Task: estimate the PBEsol result for Bi substituting for Ni in L12 Ni3Fe (space group Pm-3m) (1 in 24).
Answer: substitution energy 2.3 eV

Task: estimate the r2SCAN result for Hf substituting for Y in CaYIn6 (space group P4/mmm) (1 in 4).
Answer: substitution energy 1.6 eV

Q: What does HSE06 give for the point defect As_{Fe} in cubic BaFeO3 (space group Pm-3m) (1 in 7) (remark: doubtful: it includes the strain energy of another functional's geometry)?
A: The substitution energy is -1.2 eV.

Q: What does HSE06 give for the point defect S_{As} in cesium arsenide Cs3As (space group P6_3cm) (1 in 6) (remark: doubtful: it includes the strain energy of another functional's geometry)?
A: The substitution energy is -1.2 eV.

Task: estimate the PBEsol result for Zr substituting for Y in Y2BiO2 (space group I4/mmm) (1 in 10).
Answer: substitution energy 1.0 eV

Task: estimate the HSE06 result for the point defect S_{Te} in yttrium zinc telluride Y6ZnTe2 (space group P-62m) (1 in 6).
Answer: substitution energy 0.2 eV

Task: estimate the WC result for the point defect Ag_{Hg} (site 1 of 2) in lithium mercury aluminum selenide LiHg2AlSe4 (space group I-4) (1 in 10) (remark: doubtful: it includes the strain energy of another functional's geometry).
Answer: substitution energy 1.3 eV

Q: What does SevenNet-l3i5 (machine-learned potential) give for the point defect Au_{Cu} (site 4 of 4) in Cu-Al compound Cu11Al (space group P-62m) (1 in 33)?
A: The substitution energy is 0.0 eV.

Task: estimate the BEEF-vdW result for the point defect W_{Mo} (8-fold site) in Ta-Mo compound TaMo4 (space group I4/mmm) (1 in 20) (remark: doubtful: it includes the strain energy of another functional's geometry).
Answer: substitution energy 0.0 eV

Task: estimate the PET-OMAD-S (machine-learned potential) result for the point defect Mg_{Sc} (11-fold site) in Sc-Pt-Zn compound Sc4Pt2Zn (space group R-3m) (1 in 16).
Answer: substitution energy 0.3 eV

Task: estimate the MS1 result for Hg substituting for Zn (next to 6 Pd and 8 Zn) in Pd2Zn3 (space group R-3m) (1 in 21) (remark: doubtful: it includes the strain energy of another functional's geometry).
Answer: substitution energy 0.9 eV

Q: What does OFR2 give for the point defect Pb_{Bi} in calcium bismuth arsenide Ca2BiAs (space group P4/mmm) (1 in 8)?
A: The substitution energy is 0.4 eV.